Simulation summary

formula  space group  system  theory  isotropic HFCC for ¹³C [MHz]  b(¹³C) (where A∥ = a + 2b) [MHz]  Voronoi spin population of the atom [electrons]  s contribution to the site's PAW-sphere spin magnetisation [electrons]  p contribution to the site's PAW-sphere spin magnetisation [electrons]
4H-SiC  No. 186  Si-site Sc, 4H polytype, charge 0, spin 1/2, on the quasi-cubic site of Si, about Cs symmetry, nucleus: C with 4 Si at 1.90 to 1.93 Å, 3.18 Å from the atom with the most spin  HSE06  2.26  3.41  0.030  0.001  0.019